DFT results

When MgNb2O6 (P21/c) (at 600 K) is calculated with r2SCAN, the lattice thermal conductivity along the a axis within a single 100 nm grain is 3.0 W/mK, the grain-interior phonon thermal conductivity parallel to b at 100 nm grain size is 2.1 W/mK and the lattice contribution to the thermal conductivity along c within one grain of size 100 nm is 2.5 W/mK.

When SrCa8As6 (R-3) (at 300 K) is calculated with r2SCAN+rVV10, the lattice thermal conductivity along the a axis within a single 100 nm grain is 1.4 W/mK, the grain-interior phonon thermal conductivity parallel to b at 100 nm grain size is 1.4 W/mK and the lattice contribution to the thermal conductivity along c within one grain of size 100 nm is 1.8 W/mK.

When monoclinic AgTiTeO₆ (#15) (at 600 K) is calculated with r2SCAN, the lattice thermal conductivity along the a axis within a single 100 nm grain is 3.4 W/mK, the grain-interior phonon thermal conductivity parallel to b at 100 nm grain size is 2.7 W/mK and the lattice contribution to the thermal conductivity along c within one grain of size 100 nm is 1.6 W/mK.

When tetragonal Ca₄GeP₄ (#137) (at 600 K) is calculated with r2SCAN, the lattice thermal conductivity along the a axis within a single 100 nm grain is 1.6 W/mK, the grain-interior phonon thermal conductivity parallel to b at 100 nm grain size is 1.6 W/mK and the lattice contribution to the thermal conductivity along c within one grain of size 100 nm is 1.3 W/mK.

When hexagonal Ca₃(BO₃)As (#194) (at 600 K) is calculated with r2SCAN, the lattice thermal conductivity along the a axis within a single 100 nm grain is 1.6 W/mK, the grain-interior phonon thermal conductivity parallel to b at 100 nm grain size is 1.6 W/mK and the lattice contribution to the thermal conductivity along c within one grain of size 100 nm is 1.3 W/mK.

We ran r2SCAN on rhombohedral Ba₂AlRuO₆ (#166) (at 300 K) and found that its lattice thermal conductivity along the a axis within a single 100 nm grain is 3.4 W/mK, its grain-interior phonon thermal conductivity parallel to b at 100 nm grain size is 3.4 W/mK and its lattice contribution to the thermal conductivity along c within one grain of size 100 nm is 4.3 W/mK.

When tetragonal KBa₄Sb₃O (#140) (at 600 K) is calculated with r2SCAN+rVV10, the lattice thermal conductivity along the a axis within a single 100 nm grain is 0.53 W/mK, the grain-interior phonon thermal conductivity parallel to b at 100 nm grain size is 0.53 W/mK and the lattice contribution to the thermal conductivity along c within one grain of size 100 nm is 0.61 W/mK.

We ran r2SCAN on chalcopyrite zinc silicon nitride (at 300 K) and found that its lattice thermal conductivity along the a axis within a single 100 nm grain is 12 W/mK, its grain-interior phonon thermal conductivity parallel to b at 100 nm grain size is 12 W/mK and its lattice contribution to the thermal conductivity along c within one grain of size 100 nm is 13 W/mK.